Simulation summary

Ga4Al2PAs5 (Pm, No. 6), neutral V_As (site 5 of 5), supercell size: 24 atoms by PBEsol+D3(BJ) (remark: doubtful: the moment doesn't fit the electron count, so bands are partly filled on this k-mesh) => calculated highest occupied to lowest unoccupied eigenvalue gap 0.000 eV
MgAl2Se4 (I-42m, No. 121), As_Se, substituted fraction x = 1/20 by hybrid DFT (HSE06) => calculated highest occupied to lowest unoccupied eigenvalue gap 1.666 eV, net μ_spin per cell 1 μ_B, largest atomic spin magnetic moment 0.425 μ_B
Hg3SSe2 (Cc, No. 9) by hybrid DFT (HSE06) => calculated highest occupied to lowest unoccupied eigenvalue gap 0.090 eV
PbCo2F6 (P-31m, No. 162), neutral O_i, supercell size: 27 atoms by HSEsol => calculated highest occupied to lowest unoccupied eigenvalue gap 0.596 eV, net μ_spin per cell 20 μ_B, largest atomic spin magnetic moment 3.208 μ_B
SnSb2Te4 (R-3m, No. 166), Se_Sn, substituted fraction x = 1/4 by LMBJ => calculated highest occupied to lowest unoccupied eigenvalue gap 0.000 eV
PdP2 (Pa-3, No. 205) by DFT (r2SCAN) => calculated highest occupied to lowest unoccupied eigenvalue gap 0.193 eV
SnPt4S3Se7 (P3m1, No. 156), Br_S (site 2 of 3), substituted fraction x = 1/12 by optB88-vdW => calculated highest occupied to lowest unoccupied eigenvalue gap 0.000 eV
trigonal Rb$_2$RhF$_6$ (P$\bar{3}$m1), K replacing Rb, 1 in 6 by HSE12 => calculated highest occupied to lowest unoccupied eigenvalue gap 2.924 eV, net μ_spin per cell 3 μ_B, largest atomic spin magnetic moment 0.826 μ_B
Ta2W2MoS10, neutral V_Ta (site 1 of 2) in a sheet, supercell size: 30 atoms by optPBE-vdW => calculated highest occupied to lowest unoccupied eigenvalue gap 0.000 eV
Sn3Si13 (Pm) by r2SCAN+SOC => calculated highest occupied to lowest unoccupied eigenvalue gap 0.096 eV
Pd3ZnO6 (Cmmm), neutral Pd vacancy (6-fold site), 40-atom cell by r2SCAN50 => calculated highest occupied to lowest unoccupied eigenvalue gap 3.841 eV, net μ_spin per cell 4 μ_B, largest atomic spin magnetic moment 0.819 μ_B
Ag2BiO3 (Pnn2) by HISS => calculated highest occupied to lowest unoccupied eigenvalue gap 1.963 eV
HfPtGe (Pnma), Ga substituting for Ge, 1 in 8 by hybrid DFT (HSE06) => calculated highest occupied to lowest unoccupied eigenvalue gap 0.000 eV
In8P7Sb (R3m), neutral Sb-on-In antisite (site 7 of 8), 48-atom cell by DFT (LDA) => calculated highest occupied to lowest unoccupied eigenvalue gap 0.000 eV
ε-GaSe, Be_Se (site 1 of 2), substituted fraction x = 1/16 by rVV10 => calculated highest occupied to lowest unoccupied eigenvalue gap 0.000 eV
SnPbS2 (Pmmm), neutral Sn-on-Pb antisite (site 1 of 2), 24-atom cell by hybrid DFT (HSE06) => calculated highest occupied to lowest unoccupied eigenvalue gap 0.056 eV
K2MnH6 (Fm-3m, No. 225), Re_Mn, substituted fraction x = 1/4 by LAK => calculated highest occupied to lowest unoccupied eigenvalue gap 0.775 eV
kesterite Cu2ZnGeTe4 by B3LYP => calculated highest occupied to lowest unoccupied eigenvalue gap 0.892 eV
famatinite In0.25Ga0.75As, Ge_Ga (site 2 of 2), substituted fraction x = 1/12 by DFT (LDA) => calculated highest occupied to lowest unoccupied eigenvalue gap 0.000 eV
LaGaGe (P3m1, No. 156) by DFT-PBEsol => calculated highest occupied to lowest unoccupied eigenvalue gap 0.000 eV
Ta3Al2C (P4_132, No. 213), Sc_Ta, substituted fraction x = 1/12 by DFT (r2SCAN) => calculated highest occupied to lowest unoccupied eigenvalue gap 0.000 eV
Ti2VO6 (P42/mnm), neutral O vacancy (site 1 of 2), 36-atom cell by HSE03 => calculated highest occupied to lowest unoccupied eigenvalue gap 0.676 eV, net μ_spin per cell 6 μ_B, largest atomic spin magnetic moment 1.438 μ_B
SrHOBr (C2/m, No. 12), N_O, substituted fraction x = 1/8 by hybrid DFT (HSE06) => calculated highest occupied to lowest unoccupied eigenvalue gap 2.716 eV, net μ_spin per cell 1 μ_B, largest atomic spin magnetic moment 0.279 μ_B
alpha-TcCl3, Ru_Tc, substituted fraction x = 1/6 by DFT-PBEsol => calculated highest occupied to lowest unoccupied eigenvalue gap 0.236 eV
TaNb7As3P5 (C2, No. 5), neutral Nb_As (next to 6 Nb), supercell size: 32 atoms by hybrid DFT (HSE06) => calculated highest occupied to lowest unoccupied eigenvalue gap 0.034 eV
MgGa2GeN4 (I-42m, No. 121), S_N, 12.5% S-doped by DFT-PBEsol => calculated highest occupied to lowest unoccupied eigenvalue gap 0.000 eV
SrBi2O4 (R-3m, No. 166), Ge_Bi, substituted fraction x = 1/8 by HSE06+D3(BJ) => calculated highest occupied to lowest unoccupied eigenvalue gap 0.000 eV
monoclinic Cs2CdI4 (P2_1/m, No. 11), neutral V_I (3-fold site), supercell size: 28 atoms by DD-r2SCANH => calculated highest occupied to lowest unoccupied eigenvalue gap 2.704 eV, net μ_spin per cell 1 μ_B, largest atomic spin magnetic moment 0.237 μ_B
SrAgCrSe3 (P2_1/m, No. 11), Br_Se (next to 3 Ag and 1 Cr), 16.7% Br-doped by TPSS => calculated highest occupied to lowest unoccupied eigenvalue gap 0.000 eV
tetragonal ZrO2, Re_Zr, substituted fraction x = 1/16 by PBEsol0 => calculated highest occupied to lowest unoccupied eigenvalue gap 2.498 eV, net μ_spin per cell 1 μ_B, largest atomic spin magnetic moment 0.886 μ_B
pseudolyonsite (Cu3V2O8) by hybrid DFT (HSE06) (remark: not the ground state) => calculated highest occupied to lowest unoccupied eigenvalue gap 2.668 eV, largest atomic spin magnetic moment 0.764 μ_B
Ca2MgO3 (P-3m1, No. 164), Cu_Mg, substituted fraction x = 1/4 by DD-RSH-CAM => calculated highest occupied to lowest unoccupied eigenvalue gap 7.163 eV, net μ_spin per cell 1 μ_B, largest atomic spin magnetic moment 0.921 μ_B